{"formula": "Sc4V23NiGe24", "sg": "C2", "xc": "DFT-PBEsol", "net magnetic moment [μB per atom]": 0.0}
{"formula": "Sc3Cu4Ge4", "sg": "Immm", "xc": "r²SCAN+rVV10", "net magnetic moment [μB per atom]": 0.0}